{"compound": "orthorhombic Y4SiSe3", "space_group": "Cmmm", "method": "r²SCAN", "nearest-neighbour Y–Si distance [angstrom]": 2.80, "nearest-neighbour Y–Se distance [angstrom]": 2.90}
{"compound": "cubic YbNi4Tl", "space_group": "F-43m", "method": "r²SCAN", "Ni–Ni nearest-neighbor distance [angstrom]": 2.46, "nearest-neighbour Ni–Tl distance [angstrom]": 2.90, "nearest-neighbour Yb–Ni distance [angstrom]": 2.90}
{"compound": "monoclinic silver fluorosulfate", "space_group": "P2_1", "method": "r²SCAN", "nearest-neighbour S–O distance [angstrom]": 1.44, "nearest-neighbour S–F distance [angstrom]": 1.58, "nearest-neighbour Ag–O distance [angstrom]": 2.40}
{"compound": "orthorhombic Y3SiS2", "space_group": "Immm", "method": "r²SCAN", "nearest-neighbour Y–Si distance [angstrom]": 2.81, "nearest-neighbour Y–S distance [angstrom]": 2.82}
{"compound": "hexagonal Ga4Al3", "space_group": "P6_3/m", "method": "r²SCAN", "nearest-neighbour Ga–Al distance [angstrom]": 2.73, "Ga–Ga nearest-neighbor distance [angstrom]": 2.77}
{"compound": "hexagonal Fe3GaGe2", "space_group": "P6/mmm", "method": "r²SCAN", "nearest-neighbour Fe–Ge distance [angstrom]": 2.48, "nearest-neighbour Fe–Ga distance [angstrom]": 2.49}
{"compound": "rhombohedral Ba3NpS6", "space_group": "R-3c", "method": "r²SCAN+rVV10", "nearest-neighbour Np–S distance [angstrom]": 2.54, "nearest-neighbour Ba–S distance [angstrom]": 3.19}
{"compound": "hexagonal Ca2CrAl3", "space_group": "P6_3/mmc", "method": "r²SCAN", "nearest-neighbour Cr–Al distance [angstrom]": 2.80, "nearest-neighbour Ca–Al distance [angstrom]": 3.29}
{"compound": "orthorhombic SrPb4S5", "space_group": "Immm", "method": "r²SCAN+rVV10", "nearest-neighbour Pb–S distance [angstrom]": 2.97, "nearest-neighbour Sr–S distance [angstrom]": 2.98}
{"compound": "Na3Sc3IrO8", "space_group": "R-3m", "method": "r²SCAN", "nearest-neighbour Ir–O distance [angstrom]": 2.05, "nearest-neighbour Sc–O distance [angstrom]": 2.11, "nearest-neighbour Na–O distance [angstrom]": 2.41}
{"compound": "cubic IrSi64", "space_group": "P-43m", "method": "r²SCAN", "Si–Si nearest-neighbor distance [angstrom]": 2.32, "nearest-neighbour Ir–Si distance [angstrom]": 2.46}
{"compound": "orthorhombic Mg2CoGa3", "space_group": "Cmcm", "method": "r²SCAN", "nearest-neighbour Co–Ga distance [angstrom]": 2.46, "nearest-neighbour Mg–Ga distance [angstrom]": 2.85}
{"compound": "tetragonal FePd4Cu4", "space_group": "I4/mmm", "method": "r²SCAN", "nearest-neighbour Fe–Pd distance [angstrom]": 2.50, "Cu–Cu nearest-neighbor distance [angstrom]": 2.56}
{"compound": "monoclinic Sr2Mg3In2", "space_group": "C2/m", "method": "r²SCAN", "nearest-neighbour Mg–In distance [angstrom]": 3.00, "Mg–Mg nearest-neighbor distance [angstrom]": 3.06, "nearest-neighbour Sr–In distance [angstrom]": 3.48}
{"compound": "hexagonal CaMg6Zr", "space_group": "P-6m2", "method": "r²SCAN", "Mg–Mg nearest-neighbor distance [angstrom]": 3.14, "nearest-neighbour Mg–Zr distance [angstrom]": 3.16, "nearest-neighbour Ca–Mg distance [angstrom]": 3.24}
{"compound": "tetragonal Ta4Rh5In", "space_group": "P4/mmm", "method": "r²SCAN", "nearest-neighbour Ta–Rh distance [angstrom]": 2.74, "nearest-neighbour Rh–In distance [angstrom]": 2.82}
{"compound": "NbSiP", "space_group": "I4/mmm", "method": "r²SCAN", "P–P nearest-neighbor distance [angstrom]": 2.16, "Si–Si nearest-neighbor distance [angstrom]": 2.42, "nearest-neighbour Nb–P distance [angstrom]": 2.60}
{"compound": "monoclinic Na2AmSe3", "space_group": "C2/m", "method": "r²SCAN+rVV10", "nearest-neighbour Am–Se distance [angstrom]": 2.83, "nearest-neighbour Na–Se distance [angstrom]": 2.91}
{"compound": "rhombohedral BaAl2Sb2", "space_group": "R-3m", "method": "r²SCAN+rVV10", "Al–Al nearest-neighbor distance [angstrom]": 2.54, "nearest-neighbour Al–Sb distance [angstrom]": 2.75, "nearest-neighbour Ba–Sb distance [angstrom]": 3.48}
{"compound": "monoclinic TiCu2Au2", "space_group": "C2/m", "method": "r²SCAN", "nearest-neighbour Cu–Au distance [angstrom]": 2.66, "nearest-neighbour Ti–Au distance [angstrom]": 2.71}
{"compound": "orthorhombic CdH2SBr2", "space_group": "Cmc2_1", "method": "r²SCAN+rVV10", "nearest-neighbour H–S distance [angstrom]": 1.36, "nearest-neighbour Cd–S distance [angstrom]": 2.62, "nearest-neighbour H–Br distance [angstrom]": 2.64}
{"compound": "tetragonal WNi6Cu", "space_group": "P4/mmm", "method": "r²SCAN", "nearest-neighbour Ni–Cu distance [angstrom]": 2.49, "Ni–Ni nearest-neighbor distance [angstrom]": 2.49, "nearest-neighbour W–Ni distance [angstrom]": 2.50}
{"compound": "monoclinic Ba6Sb2AsSe", "space_group": "P2_1/c", "method": "r²SCAN+rVV10", "nearest-neighbour Ba–As distance [angstrom]": 3.16, "nearest-neighbour Ba–Se distance [angstrom]": 3.21, "nearest-neighbour Ba–Sb distance [angstrom]": 3.50}
{"compound": "trigonal InCrVCl6", "space_group": "P312", "method": "r²SCAN+U+rVV10", "nearest-neighbour Cr–Cl distance [angstrom]": 2.37, "nearest-neighbour V–Cl distance [angstrom]": 2.48, "nearest-neighbour In–Cl distance [angstrom]": 3.09}